| compound | space group | case | method | remark | defect formation energy relative to the lowest-energy B site at the Si-rich limit where a native defect becomes spontaneous [eV] |
|---|---|---|---|---|---|
| ZrSi2 | Cmcm | B on Si's site, the 4c Si site whose nearest neighbor is Si at 2.60 Å | DFT (r2SCAN) | not checked against measurements | 1.40 |